Simulation summary

Task: estimate the hybrid DFT (HSE06) result for Ni2CuAl(100) in I4/mmm (t_film = 5.6 Å) (remark: doubtful: it includes the strain energy of another functional's geometry).
Answer: surface energy 1.99 J/m2

Q: What does hybrid DFT (HSE06) give for Fe2Al(0001) in P-3m1 (t_film = 7.6 Å)?
A: The density of states within about 0.2 eV of the Fermi level is 0.276 states/eV per atom, the spin polarisation near the Fermi level is -15.77 % and the largest spin moment on one atom is 2.933 μB.

Q: What does DFT (r2SCAN) give for the (010) surface plane of Sc2Se3 (scandium sesquiselenide) in P21/m (t_film = 5.7 Å)?
A: The electron affinity is 4.20 eV.

Q: What does hybrid DFT (HSE06) give for the (100) surface plane of CdSe (cadmium(II) selenide) in Pmmn (t_film = 4.3 Å)?
A: The surface energy is 0.22 J/m2.